Calculated properties

Compound	Space group	Functional	Remark	ΔE_f [eV atom⁻¹]
CaInGe	C2/m	r2SCAN+D3(BJ)	doubtful: it includes the strain energy of another functional's geometry	-0.55
rhombohedral Mg7HgO8	R-3m, No. 166	DFT-PBEsol	-	-2.47
orthorhombic La2Ga2O2Se3S	Pmc21, No. 26	DFT-PBEsol	-	-1.85
monoclinic LaMg2Zn2	C2/m, No. 12	hybrid DFT (HSE06)	doubtful: it relaxed to a cell whose proportions differ from the given one's by over 8%	-0.20
tetragonal Ga4BAs5	I-4, No. 82	DFT (r2SCAN)	-	-0.33
hexagonal SrAuP	P-6m2, No. 187	MS-PBEl	-	-0.93
trigonal Pb3Hg3Se5Te	P3m1, No. 156	SG4	-	-0.18
orthorhombic Y2ScGaN4	Pmmm, No. 47	DFT-PBEsol	-	-1.34
Sc2In2Se5S	Cm	r2SCAN+D3(BJ)	-	-1.33
monoclinic CsRbH4P2	Pm, No. 6	DFT (LDA)	-	-0.37
triclinic SrB2SiS6	P1, No. 1	r2SCAN+D4	doubtful: it includes the strain energy of another functional's geometry	-1.07
Hf2ZrPtSe7Te	Pm	SG4	doubtful: it includes the strain energy of another functional's geometry	-0.98
cubic SrThF6	Fm-3m, No. 225	r2SCAN+SOC	-	-4.26
cubic LiTiRuAs	F-43m, No. 216	DFT (r2SCAN)	-	-0.68
La4Ni3O8	I4/mmm	DFT-PBEsol	doubtful	-2.49
tetragonal BaCu2InS4	I-42m, No. 121	optB86b-vdW	doubtful: it includes the strain energy of another functional's geometry	-0.90
monoclinic Sr4CaCdO6	C2/m, No. 12	hybrid DFT (HSE06)	-	-2.50
HfTiGe	I4/mmm	r2SCAN+rVV10	doubtful: it includes the strain energy of another functional's geometry	-0.73
tetragonal BeCd3Se4	I-42m, No. 121	hybrid DFT (HSE06)	-	-0.78
tetragonal ScRu2P2	I4/mmm, No. 139	DFT-PBEsol	-	-1.03
rhombohedral In5PSb4	R3m, No. 160	DFT (r2SCAN)	-	-0.23
BeLi2SiTe4	I-4	DFT-PBEsol	-	-0.47
PbCdSn2Se4	Pmmm	MACE-MPA-0 (machine-learned potential)	-	-0.48
ZrSc3Mo6Cr2	R3m	MACE-MPA-0 (machine-learned potential)	-	0.00
tetragonal Ba2ZrSnO6	P4/mmm, No. 123	MACE-MPA-0 (machine-learned potential)	-	-2.86
monoclinic Mg3O2Se	Cc, No. 9	DFT-PBEsol	-	-2.06
BeHg2Te3	P3m1	PET-MAD-S 1.6 (machine-learned potential)	-	-0.23
tetragonal Pd2HgCu3	P4/mmm, No. 123	BEEF-vdW	-	-0.01
monoclinic HfSnSi2CGe3	Cm, No. 8	DFT-PBEsol	-	0.21
monoclinic AlInS2Se	Cc, No. 9	r2SCAN+D4	doubtful: it includes the strain energy of another functional's geometry	-0.96
MgCdGe2P4	I-4	DFT-PBEsol	-	-0.20
tetragonal AgMg2GaO4	I-42m, No. 121	DFT-PBEsol	-	-1.96